Simulation summary

formula  functional  specific GB resistivity γ [fΩ m²]
Σ5(310) tilt GB of Cu  LDA (SIESTA, on a learned potential's structure, basis: double-ζ polarised, reach ang: 10, transmission mesh ang: 130)  0.149
(20-21) GB in Ru with O inserted in interstice 3  r²SCAN (our DFT code, on a learned potential's structure, mesh ang: 28, transmission mesh ang: 130)  0.567